Task: estimate the r2SCAN result for Cu<sub>2</sub>Re<sub>3</sub>N<sub>6</sub> (P6<sub>3</sub>/mcm, No. 193).
Answer: bulk modulus 233 GPa

Q: What does r2SCAN give for NaHg11Zn5RuO18 (P1) (remark: the magnetic order is undecided)?
A: The maximum local moment m<sub>max</sub> is 0.41 μB, the saturation magnetisation μ_0M_s is 0.02 T and the energetic preference for ferromagnetism over the lowest-lying alternative ordering is 0.0 meV per magnetic atom.

Task: estimate the HSE06 result for Sr<sub>2</sub>SiO<sub>4</sub> (Pnma, No. 62).
Answer: calculated bandgap energy 5.20 eV

Task: estimate the r2SCAN result for Zr<sub>24</sub>Sn<sub>7</sub>RuO<sub>64</sub> (Cm, No. 8).
Answer: density 6.42 g/cm^3, decomposition energy ΔE<sub>d</sub> (compound minus competing phases) 66 meV per atom and E<sub>coh</sub> 6.78 eV per atom

Q: What does HSE06 give for AlGeTe (P3m1, No. 156)?
A: The calculated minimum direct band gap is 0.77 eV.

Q: What does RPBE give for a (100)-oriented CaGdTl<sub>2</sub> surface (P4/mmm, No. 123) (remark: relaxed again to a volume 8% larger than its try's)?
A: The E<sub>ads</sub>(N) from RPBE is -1.00 eV.

Task: estimate the r2SCAN result for a (110)-oriented MoReSi<sub>4</sub> surface (P4/mmm, No. 123).
Answer: electron work function 4.53 eV

Task: estimate the r2SCAN+rVV10 result for PbLa<sub>2</sub>Se<sub>4</sub> (I-42d, No. 122).
Answer: G 29 GPa and E-modulus 76 GPa

Q: What does a learned potential, in random cells that it relaxed and DFT didn't give for Sc<sub>2</sub>FeCo<sub>5</sub>B<sub>2</sub> (P4/mbm, No. 127) (pair: Fe Sc)?
A: The MLIP ordering energy (MLIP-relaxed cells, no DFT relaxation) is 85 meV per atom.

Task: estimate the HSE06 result for La<sub>4</sub>W<sub>6</sub>O<sub>23</sub>F (Pc, No. 7) (remark: the magnetic order is undecided).
Answer: maximum local moment m<sub>max</sub> 0.33 μB, saturation magnetisation μ_0M_s 0.02 T and energetic preference for ferromagnetism over the lowest-lying alternative ordering 0.0 meV per magnetic atom

Task: estimate the r2SCAN result for a (001)-oriented Ti<sub>3</sub>Os<sub>2</sub>Cd<sub>2</sub> surface (I4/mmm, No. 139) (slab: large).
Answer: r²SCAN adsorption energy of H 0.35 eV

Task: estimate the r2SCAN result for CaFe2O4-type BaLa<sub>2</sub>O<sub>4</sub> (remark: with a line 95% as strong at 342 cm⁻¹).
Answer: wavenumber of the most intense Raman band in the region above 50 cm⁻¹ 321 1/cm

Q: What does r2SCAN give for La<sub>2</sub>Si<sub>3</sub> (Cmcm, No. 63)?
A: The G is 46 GPa and the E-modulus is 115 GPa.

Q: What does r2SCAN+rVV10 give for SrEr<sub>2</sub>Te<sub>4</sub> (Pnma, No. 62)?
A: The bulk modulus is 47 GPa.

Q: What does r2SCAN give for Cs5Mo4SbO16 (P-1)?
A: The bulk modulus is 23 GPa.

Q: What does r2SCAN+rVV10 give for ScSiTeSe<sub>2</sub> (P-1, No. 2)?
A: The G is 18 GPa and the E-modulus is 44 GPa.